DFT results

We ran DFT (r2SCAN) on a Zn atom (bonded to 4 O; 2.92 Å from the defect) at interstitial H (charge -1; as H on metal; nearest metals Ga at 1.5 Å, Zn at 2.8 Å, Zn at 2.9 Å, Ga at 3.1 Å and Ga at 3.2 Å) in amorphous Ga-Zn-O with Ga:Zn = 1:1 (remark: such values missed their lab check; a learned potential made the glass; usually not the lowest form at this charge) and found that its quadrupole coupling C_Q of ⁶⁷Zn is -21.1 MHz and its field-gradient asymmetry η is 0.56. We ran r2SCAN with semicore states on a Ga atom (bonded to 4 O at 1.86 to 1.96 Å) in amorphous In-Ga oxide (In:Ga = 1:1) (defect-free, quenched sample 8) (remark: such values missed their lab check; a learned potential made the glass) and found that its quadrupole coupling C_Q of ⁷¹Ga is 20.7 MHz. When the reaction Hf(CH3)Cp2* → Hf(CH3)(Cp)* + (Cp)* on Hf/N-terminated HfN(100) is calculated with harmonic transition-state theory on r2SCAN+rVV10//rev-vdW-DF2 (remark: the same calculation in rev-vdW-DF2 missed its lab check on barriers), the log10 of the forward rate constant in s⁻¹ (200 °C) is 3.1, the log10 of the forward rate constant in s⁻¹ (300 °C) is 4.9, the log10 of the forward rate constant in s⁻¹ (400 °C) is 6.3 and the log10 of the backward rate constant in s⁻¹ (300 °C, per site at unit coverages) is -5.0. When an O atom (neighbours Ga at 1.83 Å (which has 4 O), Ga at 1.83 Å (4 O), Zn at 1.92 Å (4 O)) in amorphous In-Ga-Zn oxide (In:Ga:Zn = 1:3:2) (defect-free, quenched sample 8) is calculated with LAK ΔSCF on r2SCAN geometries (remark: not checked against measurements; a learned potential made the glass), the core-level O 1s binding-energy shift (relative to its element's mean in the defect-free film) is 0.18 eV. We ran r2SCAN+rVV10 on a free-standing (110) film of 4 cation layers cut from α-PbO2-type (Pbcn) TiO2 (indexed on a 4.5 × 5.5 × 4.9 Å cell, with 3 H2O taken up on each face per 35 Å² cell) (remark: not checked against measurements; some molecules are loosely bound and turn easily; sensitive to the arrangement of H) and found that its spacing between cation layers 1 and 2 (counted from the face with the higher vacuum level) is 3.497 Å, its spacing between cation layers 2 and 3 (counted from the face with the higher vacuum level) is 3.500 Å and its spacing between cation layers 3 and 4 (counted from the face with the higher vacuum level) is 3.501 Å. We ran harmonic transition-state theory on r2SCAN+rVV10//rev-vdW-DF2 on Al(CH3)2ClF(ads) → Al(CH3)2F(ads) + Cl(ads) on Al-terminated D023-ZrAl3(110) (remark: the same calculation in rev-vdW-DF2 missed its lab check on barriers; the barrier may be too low, as DFT didn't follow the whole path) and found that its log10 of the forward rate constant in s⁻¹ (200 °C) is 6.6, its log10 of the forward rate constant in s⁻¹ (300 °C) is 7.6, its log10 of the forward rate constant in s⁻¹ (400 °C) is 8.3 and its log10 of the backward rate constant in s⁻¹ (300 °C, per site at unit coverages) is 6.6. When TaCl5 on an otherwise clean Ti(0001) surface (adsorbed as the whole molecule, 0.84 per square nanometre) is calculated with rev-vdW-DF2 (remark: the program warned about an electronic state; at best metastable, as a reacted form is lower in r2SCAN+rVV10), the shortest bond from adsorbate Ta to surface Ti is 2.60 Å. When a surface O atom (bonded to Si, and to Co of the adsorbate; 0.3 Å below the adsorbate-free surface's top heavy atom) beside the adsorbed product of the step O-Co(C5H5)* + HCOOH → O-Co(O2CH)* + CpH (earlier: CoCp2 binds at O-H and loses Cp as CpH) on silanol-terminated SiO2 (α-cristobalite, (101) face) with 4.9 single ≡Si–OH sites per nm² (surface coverage 0.61 nm⁻²) is calculated with r2SCAN+rVV10 (remark: the product may have lower forms), the bond length O-Si is 1.58 Å and the bond length O-Co (to the adsorbate) is 1.83 Å.